DFT results

An ordered monolayer of the thiol C11H24S (R-SH → RS* + ½ H2, R = undecyl) on bare Cu(100) was studied in BEEF-vdW on rev-vdW-DF2 geometries (remark: this kind of calculation missed its lab check; without the metal adatoms that real thiolates bind), where its molecular areal density of lowest energy per molecule (candidates 3.94, 4.51 and 5.26) equals 4.51 molecules/nm².
Within optB88-vdW on rev-vdW-DF2 geometries, an ordered monolayer of the phosphonic acid C11H23O3P (R-PO(OH)2 → RPO3H* + H*, R = undec-10-enyl, H* on a surface anion) on bare m-HfO$_2$($\bar{1}$11) surface (remark: this kind of calculation missed its lab check; at one density or more, a proton has passed between the heads, so the equation gives their average form; at one density or more, protons moved, so the layer isn't quite the equation's product) is found to have an optimal packing density in terms of energy per molecule, comparing 2.29 and 4.58 of 2.29 molecules/nm².
An ordered monolayer of the phosphonic acid C11H23O3P (R-PO(OH)2 → RPO3H* + ½ H2, R = undec-10-enyl) on clean Mo(110) single-crystal surface was studied in BEEF-vdW on rev-vdW-DF2 geometries (remark: this kind of calculation missed its lab check), where its molecular areal density of lowest energy per molecule (candidates 3.58, 4.09 and 4.77) equals 4.77 molecules/nm².
Within BEEF-vdW on rev-vdW-DF2 geometries, an ordered monolayer of the amine C8H19N (R-NH2 → RNH2*, R = octyl) on bare m-WO$_3$(001) surface (remark: this kind of calculation missed its lab check) is found to have an optimal packing density in terms of energy per molecule, comparing 1.84 and 3.69 of 1.84 molecules/nm².
An ordered monolayer of the sulfonic acid C12H26O3S (R-SO3H → RSO3* + H*, R = dodecyl, H* on a surface anion) on bare (0001)-oriented α-Al$_2$O$_3$ substrate was studied in optB88-vdW on rev-vdW-DF2 geometries (remark: this kind of calculation missed its lab check), where its molecular areal density of lowest energy per molecule (candidates 2.56, 3.41 and 5.11) equals 3.41 molecules/nm².